First-principles data

| compound | space group | system | method | result |
|---|---|---|---|---|
| ZrPd2Ag | P4/mmm | - | vdW-DF-cx | electronic DOS in a window of about ±0.2 eV centered on the Fermi energy 0.401 states/eV per atom; average Fermi velocity 5.154 10⁵ m/s |
| Ba2Pt3AgSn4 | P-4m2, no. 115 | - | DFT (r2SCAN) | electronic DOS in a window of about ±0.4 eV centered on the Fermi energy 0.464 states/eV per atom |
| Ga2AsSb | P21 | neutral Sb vacancy, 32-atom cell | DFT (PBEsol) | mean outward NN displacement Δr around the defect -0.355 Å; max. displacement of host atoms 2.908 Å |
| ScAl5N6 | P31m | - | MACE-MPA-0 (machine-learned potential) | compression modulus 163 GPa |